DFT results

When AgAu4Zn4 (space group I4/m) is calculated with r²SCAN, the ε_2 at 3 eV excluding the intraband (Drude) term is 7.5 and the ε_2 at 5 eV excluding the intraband (Drude) term is 4.2.
We ran HSE06 on Cr4Mn3AcO12 (space group Im-3) and found that its computed band gap is 3.4 eV.
We ran r²SCAN on Ni2Sr (space group C2/m) and found that its Ni 3d PDOS per atom integrated over occupied states is 9.0 and its DOS-weighted average of E − E_F over occupied Ni 3d states is -1.44 eV.
We ran r²SCAN on AlAu3Y2 (space group Fmmm) and found that its mean Y Bader volume is 15.3 Å³, its mean Au Bader volume is 28.4 Å³ and its mean Al Bader volume is 11.4 Å³.
We ran r²SCAN on MnVTiN (space group I4mm) and found that its average Ti Bader charge is 1.57 e, its average V Bader charge is 0.61 e, its average Mn Bader charge is -0.37 e and its average N Bader charge is -1.82 e.
When FrDyTe4 (space group P4/nbm) is calculated with r2SCAN+rVV10, the d_NN(Te–Te) is 2.80 angstrom, the distance between the nearest dysprosium and tellurium atoms is 3.19 angstrom and the distance between the nearest francium and tellurium atoms is 3.97 angstrom.
When C2H9GeNO (space group Pnma) is calculated with r2SCAN+rVV10, the elastic modulus c11 is 15.8 GPa, the elastic modulus c12 is 4.1 GPa, the elastic modulus c13 is 7.0 GPa, the elastic modulus c22 is 17.0 GPa, the elastic modulus c23 is 3.1 GPa and the elastic modulus c33 is 14.9 GPa.
We ran r²SCAN on Ga6ZnMg5 (space group Immm) and found that its orbital-resolved DOS at E_F for Zn 3d (eV⁻¹ per Zn atom) is 0.011, its orbital-resolved DOS at E_F for Ga 4s (eV⁻¹ per Ga atom) is 0.092 and its orbital-resolved DOS at E_F for Ga 4p (eV⁻¹ per Ga atom) is 0.41.
We ran r²SCAN on ZrMoMn4 (space group F-43m) and found that its net magnetization is 0.0 μB/atom.
When WCu2O5 (space group C2/m) is calculated with r²SCAN, the elastic modulus c11 is 109 GPa, the elastic modulus c12 is 45.3 GPa, the elastic modulus c13 is 69.6 GPa, the elastic modulus c22 is 98.2 GPa, the elastic modulus c23 is 50.8 GPa and the elastic modulus c33 is 165 GPa.
We ran r²SCAN on Cu2AgZn6 (space group C2/m) and found that its elastic modulus c46 is -4.1 GPa.
When AgRbSb2S4 (space group C2/c) is calculated with r2SCAN+rVV10, the computed band gap is 1.5 eV.
When Sr3Pt4In4 (space group Immm) is calculated with r²SCAN, the distance between the nearest platinum and indium atoms is 2.74 angstrom and the distance between the nearest strontium and platinum atoms is 3.21 angstrom.
When RbGe2Br5 (space group Cmcm) is calculated with r2SCAN with spin–orbit coupling, the SOC-induced valence-band spin splitting is 0.00 meV, the spin-splitting coefficient α_VB is 0.00 eV Å, the energy separation of the spin-split conduction bands is 0.00 meV and the linear spin-splitting coefficient of the conduction band is 0.00 eV Å.
We ran r2SCAN+rVV10 on La8Sb3Te4S (space group R-3m) and found that its computed band gap is 0.0 eV.
We ran r2SCAN shifted to the HSE06 gap with spin–orbit coupling on BiMgS2Cl (space group C2/m) and found that its computed excess of the optical onset over the energy gap is 0.14 eV, its direct absorption edge (α = 10 μm⁻¹) is 2.81 eV, its direct optical absorption coefficient α at λ = 589 nm is 0.00 per μm and its theoretical maximum power conversion efficiency of a 0.5 μm thick solar cell from direct absorption is 9.0 %.